| compound | space group | case | method | remark | result | measured |
|---|---|---|---|---|---|---|
| Bi2Ga2Te5 | P-3m1 | - | rev-vdW-DF2 | - | density 6.63 g/cm3; formation energy with respect to competing phases 18 meV/atom | - |
| Ba3Bi3TaO12 | R-3m | - | r2SCAN | - | magnetic moment 0.00 μB/atom | - |
| CuAlTe2 | I-42d | - | HSE06+D3 | - | computed band gap 2.26 eV | band gap = 2.06 eV (approximate) |
| V2CrMnSi | R3m | - | r2SCAN | - | density 6.24 g/cm3; formation energy with respect to competing phases 78 meV/atom; energy of cohesion 4.45 eV per atom; DOS at E_F 0.00 per eV per atom | - |
| CoGa4N5 | P3m1 | - | r2SCAN | - | bulk modulus B_0 192 GPa | - |
| Tb2BeGe2 | P4/mbm | - | r2SCAN | - | bulk modulus B_0 86 GPa | - |
| In9O8 | Fm-3m | (331) face | r2SCAN | - | surface energy σ 0.53 J/m2 | - |
| Pm2GeO5 | P21/c | - | r2SCAN | 4f moments left out | magnetic moment 0.00 μB/atom | - |
| BaCeAs2 | Fd-3m | temperature: 600, bands: hse06, carriers: holes, doping: 19 | AMSET without the carriers' screening of phonons (r2SCAN's bands fitted to HSE06's, with spin-orbit coupling) | - | μ_h (AMSET, 600 K) 8 cm2/V·s; AMSET-calculated p-type mobility at 600 K along the axis with the second-highest mobility 8 cm2/V·s; Fröhlich scattering fraction for holes in the impurity-free crystal at 600 K 94 %; hole POP scattering rate at 600 K (undoped crystal) 160.6 per ps; AMSET carrier mobility at a p-type doping level of 10¹⁹ cm⁻³ and T = 600 K 8 cm2/V·s; AMSET-predicted p-type electrical conductivity at a carrier density of 10¹⁹ cm⁻³ and T = 600 K 12 S/cm | - |
| Tl2ReTcS4 | P1 | - | r2SCAN+rVV10 | - | shear modulus of elasticity 16 GPa; Young's modulus (Y) 42 GPa | - |
| Ac2MgO4 | I4/mmm | (001) face | r2SCAN | - | surface energy σ 1.01 J/m2 | - |
| Rb6MnInO6 | P21 | - | harmonic phonons (r2SCAN+U, with PBEsol+U's Born charges) | - | lowest optical phonon frequency at Γ from r2SCAN+U (negative if imaginary) 33 cm^-1; ω_max(Γ) (r2SCAN+U, no LO-TO splitting) 610 cm^-1; lowest vibrational frequency among modes that double the unit cell (r2SCAN with Hubbard U, negative for an unstable mode) 21 cm^-1; largest imaginary phonon frequency (r2SCAN+U, reported as negative, 0 if none) 0 cm^-1; highest r2SCAN+U phonon frequency 619 cm^-1; average vibrational frequency from r2SCAN with a Hubbard U correction 203 cm^-1 | - |